DFT results

Formula & Symmetry & System & Method & Computed widest band gap in the vicinity of the Fermi level [eV] & Computed electronic gap between occupied and empty levels [eV] & lab value \\
\hline
scheelite-type yttrium orthovanadate & I4$_{1}$/a & neutral vanadium-on-Y antisite, supercell of 24 atoms & optB86b-vdW & 1.528 & 0.108 & undoped YVO4 (I41/amd): band gap 3.8 eV \\